orthorhombic strontium hafnium titanium oxide Sr2HfTiO6 in Amm2, #38, +0.75% (001) biaxial strain by DFT-LDA -> CBM effective mass 1.82 m_0
Al4SbN3 in Cm, on the lattice of Al4AsN3 by optB88-vdW -> calculated Eg 0.00 eV
orthorhombic TaNbMo2Ni12 intermetallic in Pmm2, #25, -1.5% (001) biaxial strain by DFT-LDA -> atomic volume 11.2 A^3/atom
monoclinic ordered Sn0.4Si0.6 in Cm, #8, (001) in-plane biaxial strain of +2%, no out-of-plane cell relaxation by DFT (PBEsol) -> DOS within ~0.2 eV of EF 0.059 states/eV per atom, strain energy per atom 9.235 meV/atom, mean in-plane stress (negative in compression) 2.846 GPa